With PET-MAD-S 1.6+D3(BJ) (machine-learned potential), we obtain for tetragonal Al2 Hg1 Po4 (I-4, #82) an elastic stiffness c44 of 20.62 GPa, a Poisson's ratio from the Hill-averaged bulk and shear moduli of 0.297, a longitudinal acoustic velocity (polycrystalline average) of 2.531 km/s, a transverse wave speed cT in a polycrystalline solid of 1.360 km/s and a Debye temperature from elastic constants of 138.4 K. With MACE-MPA-0 (machine-learned potential), we obtain for hexagonal C1 Ge3 Ti5 (P63/mcm, #193) an elastic stiffness c44 of 94.94 GPa, a Poisson's ratio from the Hill-averaged bulk and shear moduli of 0.258, a longitudinal acoustic velocity (polycrystalline average) of 6.830 km/s, a transverse wave speed cT in a polycrystalline solid of 3.899 km/s and a Debye temperature from elastic constants of 529.5 K. With PBEsol, we obtain for tetragonal Ag-Al compound Ag8Al (I4/mmm, #139) an elastic stiffness c44 of 52.63 GPa, a Poisson's ratio from the Hill-averaged bulk and shear moduli of 0.370, a longitudinal acoustic velocity (polycrystalline average) of 4.070 km/s, a transverse wave speed cT in a polycrystalline solid of 1.848 km/s and a Debye temperature from elastic constants of 243.8 K. Calculations on rhombohedral Ca3NiO4 (calcium nickel oxide) (R-3c, #167) with MACE-MPA-0 (machine-learned potential) yield an elastic stiffness c44 of 56.37 GPa, a Poisson's ratio from the Hill-averaged bulk and shear moduli of 0.274, a longitudinal acoustic velocity (polycrystalline average) of 6.579 km/s, a transverse wave speed cT in a polycrystalline solid of 3.673 km/s and a Debye temperature from elastic constants of 512.5 K.